First-principles data

## MnVP2O8F2 (space group P-1), neutral fluorine vacancy defect, 28-atom cell, from the pure elements
r2SCAN+rVV10 results
ΔE_f: 3.32 eV